PBEsol ΔSCF on r2SCAN geometries predicts that substitutional platinum on the gallium site in cubic GaP (charge -3, atom: P with 1 Pt at 2.30 Å and 3 Ga at 2.30 to 2.31 Å, 2.3 Å from the defect) (remark: such values missed their lab check, which had only other elements; one k-point can split like atoms by about 0.3 eV) has a P 2p core-level shift relative to the perfect crystal of -1.08 eV.